GGA-PBEsol gives Ga₂InAsSb₂ (Cm) an E_form of -0.12 eV atom⁻¹.
r²SCAN predicts that NbLiS₃ (R3c) ((0001) biaxial strain, ε = -4.5%) (remark: doubtful) has an electron effective mass m* of 0.97 m_e.
GGA-PBEsol predicts that Ga₂ZnSe₄ (Ama2) ((001) biaxial strain, ε = +1%) has an average volume per atom of 23.8 Å³/atom.
GGA-PBE predicts that antiperovskite GaFe₃N (Pm3̄m) has an average volume per atom of 10.9 Å³/atom.